Calculated properties

Ni4GeSi (No. 31), (100) slab, 5.6 Å thick film by DFT (PBEsol) -> surface energy per unit area 2.05 J/m^2
TiSiC2 (No. 186), (11-20) slab, 6.3 Å thick film by DFT (PBEsol) -> surface energy per unit area 2.00 J/m^2